With optB88-vdW, we obtain for Ti2CoAl2 (space group I4mm, no. 107) a density of states within about 0.4 eV of the Fermi energy of 0.830 states/eV per atom.